Formula, Functional, Remark, Transition-state energy with the helper on nitride [eV], Additive-assisted transition-state energy on oxide [eV]
"HF + CF₃COOH (T = 230 °C, p = 1000 Pa)", B3LYP-D3(BJ), "the pressure is the additive's, beside 1,000 Pa of HF", -0.45, 0.26